{"formula": "Sr/Ta co-doped tetragonal ZrO2 (P42/nmc) with 6.25% Sr and 12.5% Ta on the cation sites", "case": "fully relaxed Zr26Ta4Sr2O64 supercell, one special quasi-random structure", "xc": "r²SCAN+rVV10", "remark": "the tetragonal cell is distorted, and is tetragonal only on average", "Ta effective coordination number": 5.5, "mean interatomic distance from Ta to its bonded neighbors [Å]": 1.977, "Zr effective coordination number": 6.2, "mean interatomic distance from Zr to its bonded neighbors [Å]": 2.135, "Sr effective coordination number": 7.8, "mean interatomic distance from Sr to its bonded neighbors [Å]": 2.444}